{"compound": "Ti₂Al₂Hf₂C₅ (titanium aluminum hafnium carbide)", "space_group": "R3̄m, #166", "system": "Si_{C} defect (5-fold site), 1/15 substitution", "method": "r²SCAN", "remark": "doubtful: the cells may differ in a second way, such as a distortion that only some of them made, so their differences needn't come from the stated change", "substitution energy E_sub [eV]": 2.1}
{"compound": "CdZn₆S₇ (cadmium zinc sulfide)", "space_group": "R3m, #160", "system": "Se_{S} defect (site 4 of 7), 1/21 substitution", "method": "r²SCAN+D3(BJ)-ATM+SOC", "remark": "doubtful: it includes the strain energy of another functional's geometry", "substitution energy E_sub [eV]": 0.4}
{"compound": "ordered GaP₀.₇₅As₀.₂₅", "space_group": "R3m, #160", "system": "Cd_{Ga} defect (site 6 of 8), 1/24 substitution", "method": "LDA", "remark": "doubtful: it includes the strain energy of another functional's geometry", "substitution energy E_sub [eV]": 1.5}
{"compound": "cadmium tin phosphide chalcopyrite", "system": "Re_{Cd} defect, 1/10 substitution", "method": "PET-OMat-S+D3(BJ) (machine-learned potential)", "substitution energy E_sub [eV]": 1.7}
{"compound": "In5Al3PSb7", "space_group": "Pm", "system": "Sn substituting for Sb (site 4 of 7), 1 in 14", "method": "GGA-PBEsol", "substitution energy E_sub [eV]": 0.8}
{"compound": "ringwoodite (magnesium orthosilicate)", "system": "Cd_{Mg} defect, 1/16 substitution", "method": "HSE06", "remark": "doubtful: two programs disagree under PBEsol", "substitution energy E_sub [eV]": 4.4}
{"compound": "K₂HgGeI₆", "space_group": "R3, #146", "system": "Au_{Hg} defect, 1/4 substitution", "method": "GGA-PBEsol", "substitution energy E_sub [eV]": 1.1}
{"compound": "Ag4Al", "space_group": "C2/m", "system": "Pd substituting for Ag, 1 in 24", "method": "r²SCAN", "substitution energy E_sub [eV]": -0.8}